We ran r2SCAN on BaBi2 (C2/m) and found that its smallest separation between any bismuth atom and another atom is 3.125 Å.